Computed values

At the ωB97M-V//r2SCAN+rVV10 level, the reaction Si3H8(g) → Si2H5* + SiH3* (dissociative adsorption) at the two atoms of one dimer (bare Ge and bare Ge) on otherwise H-covered Si(001)-2×1 (2.36 nm² cell) (remark: not checked against measurements) shows a precursor-state adsorption energy before reaction (negative = bound) of -0.69 eV and a reaction energy relative to the separated reactants of -2.51 eV.
At the HSE06-D3(BJ)//r2SCAN+rVV10 level, the reaction O-Si(nPr)Cl2* + H2O → O-SiCl2(OH)* + C3H8 (co-reactant's ligand exchange; following O-H* + Si(nPr)Cl3 → O-Si(nPr)Cl2* + HCl; the grafted Si is bonded to one O of the surface) on α-cristobalite SiO2(101) with single silanols (one OH per surface Si) at 4.9 per nm² (lateral cell area of 1.63 nm²) (remark: not checked against measurements) shows a precursor-state adsorption energy before reaction (negative = bound) of -0.73 eV, a reaction energy ΔE, separated reactants → separated products of -0.85 eV, a reaction energy from separated reactants to separated products, best site found of -1.04 eV, a ΔE_rxn from the separated reactants to the adsorbed products, prior to desorption of -1.13 eV and a ΔE_des of the gaseous product of 0.28 eV.
At the rev-vdW-DF2//r2SCAN+rVV10 level, the reaction SiH2Cl2(g) → SiHCl2* + H* (dissociative adsorption) at two neighbouring rebonded atoms at a step's foot (bare Si and bare Si) on otherwise H-passivated Si(001)-2×1 surface with rebonded SB steps (lateral cell area of 4.73 nm²) (remark: not checked against measurements) shows a precursor-state adsorption energy before reaction (negative = bound) of -0.40 eV and a reaction energy relative to the separated reactants of -2.66 eV.
According to RPBE//r2SCAN+rVV10, the reaction Ge-H* + SiCl4 → Ge-SiCl3* + HCl (ligand exchange on a hydrogen-ended surface) on Ge(100) (2×1) surface with two H per dimer, one on each dimer atom (lateral cell area of 1.28 nm²) (remark: not checked against measurements) has a precursor-state adsorption energy before reaction (negative = bound) of 0.38 eV, a reaction energy ΔE, separated reactants → separated products of 0.67 eV, a ΔE_rxn from the separated reactants to the adsorbed products, prior to desorption of 0.94 eV and a ΔE_des of the gaseous product of -0.27 eV.